{"formula": "alpha-Na₂UO₄", "case": "+1.5% shear strain between [010] and [100]", "xc": "r2SCAN", "lowest optical phonon at the zone centre (negative if imaginary) [cm⁻¹]": 57.84, "mean electronic relative permittivity": 3.578, "long-wavelength refractive index (mean over directions)": 1.891}
{"formula": "AlBN2", "sg": "R3m", "xc": "HSE06", "lowest optical phonon at the zone centre (negative if imaginary) [cm⁻¹]": 317.9}
{"formula": "W₄PdGaS₈", "sg": "F4̄3m, #216", "xc": "PET-OMat-S (machine-learned potential)", "lowest optical phonon at the zone centre (negative if imaginary) [cm⁻¹]": 34.32}
{"formula": "CS2", "sg": "P42/mnm", "xc": "r2SCAN+D3(BJ)", "lowest optical phonon at the zone centre (negative if imaginary) [cm⁻¹]": 53.75}
{"formula": "BaCd2P2", "sg": "P-3m1", "xc": "PET-OMAD-S (machine-learned potential)", "lowest optical phonon at the zone centre (negative if imaginary) [cm⁻¹]": 67.26}
{"formula": "RaAgSH", "sg": "P4/nmm, #129", "xc": "PET-MAD-S 1.6 (machine-learned potential)", "lowest optical phonon at the zone centre (negative if imaginary) [cm⁻¹]": 40.92}
{"formula": "NaCrSe₂", "sg": "P3̄m1, #164", "xc": "PBEsol", "lowest optical phonon at the zone centre (negative if imaginary) [cm⁻¹]": 121.8}
{"formula": "CaLaPt₂Si₄", "sg": "Amm2, #38", "xc": "PET-OMat-S (machine-learned potential)", "lowest optical phonon at the zone centre (negative if imaginary) [cm⁻¹]": 87.06}
{"formula": "In₃GaAl₂As₆", "sg": "C222, #21", "xc": "SevenNet-l3i5 (machine-learned potential)", "lowest optical phonon at the zone centre (negative if imaginary) [cm⁻¹]": 56.91}
{"formula": "CoNiHf3Si4", "sg": "Cm", "xc": "PET-OMat-S (machine-learned potential)", "lowest optical phonon at the zone centre (negative if imaginary) [cm⁻¹]": 83.86}
{"formula": "La₃CuHfS₇", "sg": "P6₃, #173", "xc": "r2SCAN", "remark": "doubtful: it relaxed to a cell whose proportions differ from the given one's by over 8%", "lowest optical phonon at the zone centre (negative if imaginary) [cm⁻¹]": 36.85, "mean electronic relative permittivity": 6.561, "long-wavelength refractive index (mean over directions)": 2.562, "birefringence (extraordinary less ordinary index)": -0.128}
{"formula": "NbCoPtAl", "sg": "F-43m", "xc": "MACE-MPA-0 (machine-learned potential)", "lowest optical phonon at the zone centre (negative if imaginary) [cm⁻¹]": 39.58}